DFT-PBE run on Ga₃As₂Sb in P3m1, No. 156, V_Ga (q = 0) (site 2 of 6), calculated in a cell of 36 atoms finished: mean outward displacement of first-shell atoms from the defect site = -0.377 Å, largest displacement of a host atom = 0.415 Å
DFT-PBEsol run on TiSnBa₂O₆ in Amm2, No. 38, V_Ba (q = 0), calculated in a cell of 30 atoms finished: mean outward displacement of first-shell atoms from the defect site = 0.068 Å, largest displacement of a host atom = 0.119 Å
PBE+D3(BJ) run on WNbS₂Se₂ in P6̄m2, No. 187, W_Nb (q = 0), calculated in a cell of 24 atoms finished: mean outward displacement of first-shell atoms from the defect site = -0.036 Å, largest displacement of a host atom = 0.065 Å
DFT-r2SCAN run on Ge₂SiN₄ in I4̄2d, No. 122, Ge_Si (q = 0), calculated in a cell of 28 atoms finished: mean outward displacement of first-shell atoms from the defect site = 0.092 Å, largest displacement of a host atom = 0.094 Å
DFT-PBE run on ScAl3N4 in Pm-3m, neutral N vacancy (next to 6 Al), 32-atom cell finished: mean outward displacement of first-shell atoms from the defect site = 0.066 Å, largest displacement of a host atom = 0.066 Å
DFT-PBEsol run on ordered KTa₀.₅Nb₀.₅O₃ in Pm, No. 6, V_O (q = 0) (site 3 of 5), calculated in a cell of 30 atoms finished: mean outward displacement of first-shell atoms from the defect site = 0.278 Å, largest displacement of a host atom = 0.282 Å
DFT-PBEsol run on GaAlP2 in P3m1, neutral Al vacancy (site 1 of 3), 36-atom cell finished: mean outward displacement of first-shell atoms from the defect site = -0.220 Å, largest displacement of a host atom = 0.221 Å
DFT-PBEsol run on ordered Zr₀.₂₅Ti₀.₇₅Si₂ in Cm, No. 8, V_Ti (q = 0) (site 1 of 2), calculated in a cell of 24 atoms finished: mean outward displacement of first-shell atoms from the defect site = -0.067 Å, largest displacement of a host atom = 0.143 Å
DFT-PBEsol run on InNiLi₂ in F4̄3m, No. 216, V_Ni (q = 0), calculated in a cell of 32 atoms finished: mean outward displacement of first-shell atoms from the defect site = 0.005 Å, largest displacement of a host atom = 0.061 Å
DFT-PBE run on Cs₂Te₃ in Cc, No. 9, V_Te (q = 0) (7-fold site), calculated in a cell of 30 atoms finished: mean outward displacement of first-shell atoms from the defect site = -0.301 Å, largest displacement of a host atom = 0.472 Å
DFT-PBE run on GaAl5P6 in Cm, neutral P vacancy (site 5 of 6), 36-atom cell finished: mean outward displacement of first-shell atoms from the defect site = -0.174 Å, largest displacement of a host atom = 0.223 Å
DFT-PBEsol run on Al₂SiO₅ in Cmcm, No. 63, V_Al (q = 0), calculated in a cell of 48 atoms finished: mean outward displacement of first-shell atoms from the defect site = 0.151 Å, largest displacement of a host atom = 0.239 Å
rev-vdW-DF2 run on WHfS2Te2 in P-6m2, neutral Hf vacancy, 24-atom cell finished: mean outward displacement of first-shell atoms from the defect site = -0.058 Å, largest displacement of a host atom = 0.567 Å
DFT-PBE run on B2AsSb in P-4m2, neutral Sb vacancy, 32-atom cell finished: mean outward displacement of first-shell atoms from the defect site = -0.189 Å, largest displacement of a host atom = 0.766 Å
r²SCAN+rVV10 run on ordered Sn₀.₅Ge₀.₅Se₀.₅Te₀.₅ in Pm, No. 6, Te_Sn (q = 0) (next to 2 Se and 1 Te), calculated in a cell of 32 atoms finished: mean outward displacement of first-shell atoms from the defect site = 0.144 Å, largest displacement of a host atom = 0.431 Å
rev-vdW-DF2 run on ordered W₀.₅Mo₀.₅STe in P6̄m2, No. 187, V_W (q = 0), calculated in a cell of 24 atoms finished: mean outward displacement of first-shell atoms from the defect site = 0.070 Å, largest displacement of a host atom = 0.109 Å
DFT (LDA) run on half-Heusler yttrium platinum bismuthide, Pt_Bi (q = 0), calculated in a cell of 24 atoms finished: mean outward displacement of first-shell atoms from the defect site = 0.073 Å, largest displacement of a host atom = 0.118 Å
DFT-r2SCAN run on ordered InP₀.₂As₀.₆Sb₀.₂ in Cm, No. 8, Sb_As (q = 0) (site 1 of 3), calculated in a cell of 30 atoms finished: mean outward displacement of first-shell atoms from the defect site = 0.134 Å, largest displacement of a host atom = 0.157 Å
DFT-PBEsol run on In3GaAs4 in P1, neutral As-on-In antisite (site 3 of 3), 32-atom cell finished: mean outward displacement of first-shell atoms from the defect site = -0.028 Å, largest displacement of a host atom = 0.074 Å
DFT (LDA) run on Al2PAs in R3m, neutral Al vacancy (next to 3 As and 1 P), 52-atom cell finished: mean outward displacement of first-shell atoms from the defect site = -0.283 Å, largest displacement of a host atom = 0.334 Å
DFT-PBE run on Au₂S (aurous sulfide) in Pn3̄m, No. 224, Au_S (q = 0), calculated in a cell of 24 atoms finished: mean outward displacement of first-shell atoms from the defect site = 0.252 Å, largest displacement of a host atom = 0.252 Å
PBE+D3(BJ) run on ordered RuCl₁.₅Br₁.₅ in Pm, No. 6, V_Cl (q = 0) (site 4 of 6), calculated in a cell of 32 atoms finished: mean outward displacement of first-shell atoms from the defect site = 0.107 Å, largest displacement of a host atom = 0.170 Å
rev-vdW-DF2 run on Ge₂Y₂Te₅ in P3̄m1, No. 164, V_Te (q = 0) (next to 3 Y), calculated in a cell of 36 atoms finished: mean outward displacement of first-shell atoms from the defect site = 0.018 Å, largest displacement of a host atom = 0.098 Å
DFT-PBEsol run on beta-lithium nitride in P6₃/mmc, No. 194, Li_N (q = 0), calculated in a cell of 24 atoms finished: mean outward displacement of first-shell atoms from the defect site = 0.166 Å, largest displacement of a host atom = 0.180 Å